At the a mean-field microkinetic model on RPBE//rev-vdW-DF2 (worse than guessing on published processes) level, the Ir(EtCp)(CO)2/purge/(CH₃)₃CNH₂/purge cycle for thermal ALD of Ir on Ir(111) (doses: 10 Pa for 2 s then 100 Pa for 10 s, with 5 s purges) (remark: this model missed its lab check; the precursor already loosens a ligand as it lands; the model has no sink for the precursor's carbon, so any that stays limits growth; no growth of Ir, with solid C favoured; that may be false, as this functional puts deposition too far uphill) shows a net Ir growth per cycle at 200 °C of 0.00 atoms/nm². According to a mean-field microkinetic model on RPBE//rev-vdW-DF2 (worse than guessing on published processes), thermally activated ALD of IrSi using Ir(CH₂CHCH₂)₃/SiH₄/H₂ cycles on IrSi(011) terminated by silicon (cell edges b < a < c) (doses: 10 Pa for 2 s then 100 Pa for 10 s then 100 Pa for 10 s, with 5 s purges) (remark: this model missed its lab check; growth from the precursor alone may be false; the model has no sink for the precursor's carbon, so any that stays limits growth; no growth of IrSi; that may be false, as this functional puts deposition too far uphill) has a net Ir growth per cycle at 200 °C of 0.00 atoms/nm², a net Si growth per cycle at 200 °C of 0.00 atoms/nm², a net Ir growth per cycle at 300 °C of 0.00 atoms/nm², a net Si growth per cycle at 300 °C of 0.00 atoms/nm², a net Ir growth per cycle at 400 °C of 0.00 atoms/nm² and a net Si growth per cycle at 400 °C of 0.00 atoms/nm².